Calculated properties

According to r2SCAN+rVV10 on rescaled rev-vdW-DF2 geometries, one arsenic atom incorporated substitutionally on the titanium sublattice 4.5 Å beneath the C49-TiSi2(021) surface terminated by silicon (axes a < c < b, As relaxes off the site) (remark: the same calculation in rev-vdW-DF2 missed its lab check on pure metals; the real surface would probably be partly covered by its own adatoms; metastable, as a structure with a displaced host atom lies lower) has a ΔE for host + AsH3(g) → host with As in place of one Ti + 3/2 H2(g) + Ti(s) of 4.16 eV.

At the RPBE on rescaled rev-vdW-DF2 geometries level, one Rh solute atom at a top-plane substitutional site of the Mo(321) stepped surface (remark: the same calculation in rev-vdW-DF2 missed its lab check on pure metals) shows a Rh_Mo defect formation energy with chemical potentials from solid Rh and solid Mo of -0.76 eV and an E_seg (vs. equivalent site 4.0 Å deep, negative when this site is preferred) of -1.22 eV.

At the r2SCAN+rVV10 on rescaled rev-vdW-DF2 geometries level, Al-terminated NiAl(100) with one Ni atom 1.4 Å below the surface replaced by In (In relaxes off the site) (remark: the same calculation in rev-vdW-DF2 missed its lab check on pure metals; the clean slab may be magnetic; metastable, as the impurity lies over 1 eV lower away from the site) shows a reaction energy for substituting In for Ni, consuming InH3(g) and releasing 3/2 H2(g) and ferromagnetic Ni(s) of 0.49 eV.

According to RPBE on rescaled rev-vdW-DF2 geometries, one rhodium atom replacing a host atom 3.4 Å beneath the (100) face of ferromagnetic nickel (remark: the same calculation in rev-vdW-DF2 missed its lab check on pure metals) has a ΔE for host + Rh(s) → host with Rh replacing one Ni + Ni(s, ferromagnetic) of 0.09 eV and an E_seg (vs. equivalent site 5.2 Å deep, negative when this site is preferred) of 0.00 eV.